First-principles data

crystal, symmetry, system, experiment, method, remark, result
AgPd2Cr, #123, under an applied pressure of 16 GPa, -, PBEsol+SOC, -, density of states N(E) averaged over approximately EF ± 0.2 eV 0.732 states/eV per atom; highest spin magnetic moment among all atomic sites 3.107 Bohr magnetons; maximum on-site orbital magnetic moment (absolute value) 0.015 Bohr magnetons
Bi2Au3KRb2, #166, "+4.5% shear, axes [0001] and [11-20]", -, HSE06 hybrid DFT, -, calculated minimum direct band gap 1.533 eV; direction-averaged hole mass mh (harmonic mean) 0.361 m₀; E_strained − E_unstrained 0.772 meV atom⁻¹; shear stress τ 0.305 GPa
Cd3Sn3Se5Te, #156, -, -, MACE-MPA-0 (machine-learned potential), -, lowest optical-branch frequency at the BZ center (negative for an imaginary mode) 19.58 cm⁻¹
SnZrCa2O6, #25, -, -, r2SCAN+rVV10, doubtful, direction-averaged hole mass mh (harmonic mean) 1.606 m₀
WAs, #63, "biaxial ε∥ = +3%, (001) plane", -, TM, -, calculated energy gap 0.00 eV
Zn2N, #136, -, -, v2-sregTM, -, density of states N(E) averaged over approximately EF ± 0.2 eV 0.432 states/eV per atom
Mo2O2ICl7, #1, -, -, rev-vdW-DF2, -, electron effective mass m* 1.26 m₀
Mg3ZnSeS2Te, C2, -, -, Hartree-Fock, doubtful: it includes the strain energy of another functional's geometry, total energy with respect to the Pmm2 configuration with 57% unlike-atom pairs -2.703 meV atom⁻¹
Cd2GePbP4, I-4, -, -, SevenNet-0 (machine-learned potential), -, elastic constant C44 17.30 GPa; Poisson's ratio (Voigt–Reuss–Hill average) 0.377; vL (polycrystal) 3.616 km/s; polycrystalline shear wave velocity 1.606 km/s; Debye temperature from elastic wave velocities 182.3 K
Mn2Co4GeSb, P4/mmm, -, -, PBEsol+SOC, -, calculated energy gap 0.00 eV
C14H14N4O6, P-1, +3% uniaxial strain along [100], -, PET-MAD-S 1.6+D3(BJ) (machine-learned potential), -, lowest optical-branch frequency at the BZ center (negative for an imaginary mode) 47.70 cm⁻¹
Pb3Y, #221, lattice parameters set to CaPb3 values, -, SCAN, doubtful, density of states N(E) averaged over approximately EF ± 0.2 eV 0.497 states/eV per atom; average electron speed at the Fermi level 6.518 10⁵ m/s
CdZnSnO4, Pmma, -, -, r2SCAN meta-GGA, -, electron effective mass m* 0.20 m₀
calcium orthovanadate, #12, -2.25% [010] uniaxial strain, unstrained Ca3V2O8 (R3c): density 3.177 g/cm³ (X-ray density), r2SCAN meta-GGA, -, a 9.876 angstrom; lattice constant b 5.382 angstrom; c 6.925 angstrom; ρ 3.478 g/cm^3; average nearest-neighbor distance 1.845 angstrom; shortest bond length from V to its first coordination sphere 1.687 angstrom
Ag2BaSiO3Se, #35, -, -, HSE06 hybrid DFT, -, calculated minimum direct band gap 1.656 eV; direction-averaged hole mass mh (harmonic mean) 1.136 m₀
YIn5AlN7, R3m, +2% biaxial strain in the (0001) plane, -, r2SCAN meta-GGA, -, E_strained − E_unstrained 12.09 meV atom⁻¹; mean in-plane stress (negative in compression) 7.859 GPa
SrMgPt4Sn2, R-3m, "+1.5% uniaxial strain along [0001], other dimensions held", -, DFT-LDA, -, density of states N(E) averaged over approximately EF ± 0.2 eV 0.360 states/eV per atom
In2B2Al3As7, #160, -, -, GGA-PBEsol, -, atomic volume 21.7 Å3/atom
HfSnTi2S8, #156, -, -, r2SCAN+rVV10, -, ρ 4.276 g/cm^3; average nearest-neighbor distance 2.490 angstrom; a 3.538 angstrom; c 23.26 angstrom; average Hf-site bond length (6 nearest neighbors) 2.519 angstrom
SnZrS2Se2, #156, -, -, DFT-LDA, -, electron effective mass m* 0.40 m₀
Cr2ZrTi2CP4, Imm2, -, -, HSE06 hybrid DFT, -, magnetic moment 0.63 μB/atom
Fe4TiSnO8, I-4m2, -, -, PBE+U, -, "calculated gap between occupied and unoccupied bands at the sampled k-points (may overestimate the band gap, reported as 0 below 0.1 eV) 1.17 eV"
stannite-type InMn2CuSe4, #121, +0.5% [110] uniaxial strain, -, HSE06 hybrid DFT, -, magnetic moment 0.00 μB/atom
CoAu5, #65, NM calculation, -, GGA-PBEsol, doubtful, a 4.072 angstrom
GaTi7N2, #225, -, -, rMS-RPBEl, -, calculated energy gap 0.00 eV
MoZrSi, #189, -, -, r2SCAN meta-GGA, -, atomic volume 16.8 Å3/atom
Ge8S5SeTe2, #10, -, -, MACE-MPA-0 (machine-learned potential), without LO-TO splitting, highest optical phonon frequency at Γ 215 cm⁻¹
TaIrO4, #13, -, -, GGA-PBEsol, -, atomic volume 11.0 Å3/atom
γ-SnCu3, -, under an applied pressure of 16 GPa, -, AM05, -, density of states N(E) averaged over approximately EF ± 0.2 eV 0.192 states/eV per atom; average electron speed at the Fermi level 13.09 10⁵ m/s
NiHf3P, #63, -, -, GGA-PBEsol, -, bulk elastic modulus 143 GPa
Rh3Mn2Li, #123, -, -, PET-OMat-S (machine-learned potential), -, bulk elastic modulus 143 GPa
VW2S5Te, #156, -, -, r2SCAN+D3(BJ)+SOC, -, magnetic moment 0.10 μB/atom